[LAK on r2SCAN geometries] amorphous form of InGaZnO4, O atom (bonded to 3 Ga; 2.86 Å from the defect) at interstitial H (charge +1; as a hydroxyl; nearest metals Ga at 2.4 Å, Ga at 2.7 Å, Zn at 2.7 Å, Ga at 2.8 Å and Ga at 3.2 Å) (remark: such values missed their lab check; a learned potential made the glass; includes a lasting rearrangement of the glass): ¹⁷O quadrupole coupling constant (C_Q) = 5.02 MHz